Computed values

At the r2SCAN+rVV10 level, CsAtF (I4/mmm) shows a volume of 34.6 A^3/atom.
At the HSE06 hybrid DFT level, hexagonal CaAl₁₂O₁₉ (#194) shows a volume of 9.1 A^3/atom.
According to r2SCAN meta-GGA, tetragonal RbMg₄Sb₃ (#123) has a magnetic moment of 0.00 Bohr magnetons per atom.
At the r2SCAN+U, with Eu²⁺ and U = 5 eV level, rhombohedral Eu₃GeS₄Br₂ (#146) shows a r2SCAN+U energy of the lowest unoccupied 4f state of 10.6 eV and an energy position of the topmost occupied 4f state from r²SCAN+U of 0.3 eV.
At the DFT (PBE) level, rhombohedral Y₂Cu₆Be₁₁ (#166) shows a magnetic moment of 0.00 Bohr magnetons per atom.
At the r2SCAN meta-GGA level, monoclinic Li₃FeN₂ (#6) shows a ρ of 3.19 g/cm^3 and a cohesion energy of 3.66 eV per atom.
According to r2SCAN meta-GGA, orthorhombic Y₄Cu₃Al₅ (#38) has a volume of 18.8 A^3/atom.
According to HSE06 hybrid DFT, trigonal Ba₅Lu₂Hf₅O₁₈ (#143) has a calculated min. direct gap of 5.53 eV, a ρ of 8.50 g/cm^3 and an energy relative to competing phases of 49 meV per atom.